Simulation summary

GaAlNSb (R3m) was studied in rev-vdW-DF2, where its DOS near EF (about ±0.2 eV) equals 0.196 states/eV per atom.

Within PBE, W is found to have a DOS near EF (about ±0.2 eV) of 0.452 states/eV per atom, an average vF of 7.935 10⁵ m/s, a Hill shear modulus of 147.6 GPa, an E_VRH of 381.3 GPa, a c11 of 511.9 GPa and a c12 of 202.1 GPa. Measurements on it find a shear modulus of 150 GPa (approximate), a Young's modulus of 390 GPa (fibre, tensile), a C11 of 522.39 GPa (cubic, single crystal, 297 K) and a C12 of 203 GPa (bcc, single crystal).

ScTaTi4 (F-43m) was studied in PBEsol, where its DOS near EF (about ±0.2 eV) equals 1.676 states/eV per atom, its spin polarization near the Fermi level equals -0.19 % and its maximum local spin moment equals 0.835 μ_B.

NiFeSeTe (Pmm2) was studied in rev-vdW-DF2, where its DOS near EF (about ±0.2 eV) equals 0.803 states/eV per atom, its average vF equals 2.594 10⁵ m/s, its spin polarization near the Fermi level equals 38.12 % and its maximum local spin moment equals 1.475 μ_B.

Within PBE+SOC, NbRu (R-3m) is found to have a DOS near EF (about ±0.2 eV) of 1.320 states/eV per atom, an average vF of 3.999 10⁵ m/s and an energy relative to the CsCl-type phase of 216.6 meV atom⁻¹.

Within LDA (VWN), HfTe2 (P-3m1) is found to have a DOS near EF (about ±0.2 eV) of 0.310 states/eV per atom and an average vF of 5.218 10⁵ m/s.

SrRuSe3 (Pm-3m) was studied in LDA, where its DOS near EF (about ±0.2 eV) equals 1.848 states/eV per atom.

Within PBEsol, Ni3Al4 (C2/m) (-2.4% (100) biaxial strain) is found to have a DOS near EF (about ±0.2 eV) of 0.460 states/eV per atom, a ΔE vs. the undeformed cell of 6.966 meV atom⁻¹ and a mean in-plane stress (negative in compression) of -3.789 GPa.